When a C atom (in C5H7O2; bonded to H and 2 C, and to C of the surface) of reacted acetylacetone (enol) (split into C5H7O2 (on C) and H (on C)) on bare diamond(100) with an (2×1) reconstruction of symmetric dimers (surface concentration Γ = 0.99 nm⁻²) is calculated with r2SCAN ΔSCF on r2SCAN+rVV10 geometries (remark: not checked against measurements; other products may be lower), the C 1s BE shift (ref. C bound to H and 2 C in Hacac vapor) is 0.28 eV, the initial-state part of the C 1s shift (relative to C bonded to H and 2 C in gaseous Hacac) is 1.76 eV and the final-state (screening) part of the C 1s shift (relative to C bonded to H and 2 C in gaseous Hacac) is -1.48 eV.
We ran PBEsol on (Be, Si)-codoped w-GaN with Be on 4.17% and Si on 4.17% of cation sites (σ = 0, monodomain, single SQS configuration, Ga44Be2Si2N48) (remark: not checked against measurements) and found that its elastic constant C11 is 349 GPa, its elastic constant C12 is 128 GPa, its elastic constant C13 is 92 GPa, its elastic constant C33 is 386 GPa and its elastic constant C44 is 94 GPa.
When gaseous SiH(OH) (name: hydrido(hydroxo)silicon) is calculated with binary-encounter-Bethe (BEB) theory on Hartree-Fock orbitals with an ωB97M-V threshold (remark: this method missed its lab check), the maximum total electron-impact ionization cross section is 5.58 Å².
When an In atom (bonded to 5 O; to 6 O without the defect; 2.60 Å from the defect) at an O vacancy (charge +2; the missing O was bonded to 4 In; nearest metals In at 2.6 Å, In at 2.7 Å, In at 2.7 Å, In at 2.8 Å and Zn at 3.4 Å) in amorphous In-Zn oxide (In:Zn = 1:1) is calculated with LAK on r2SCAN geometries (remark: such values missed their lab check, which had only other elements; a learned potential made the glass; includes a lasting rearrangement of the glass), the ¹¹⁵In quadrupolar coupling constant C_Q is -312 MHz.